Calculated properties

the reaction Ru(Me-amd)2(CO)2* → Ru(Me-amd)(CO)2* + Me-amd* on Ru(0001) precovered with 5.0 O per nm², 1.59 nm² cell, Me-amd: N,N'-dimethylacetamidinate by rev-vdW-DF2 => Ru-N distance in the transition state (breaking bond) 3.06 Å, magnitude of the transition state's imaginary frequency (rigid slab) 44 cm-1, net Bader charge on the adsorbate in the transition state -0.74 e, zero-point correction to the forward barrier -0.04 eV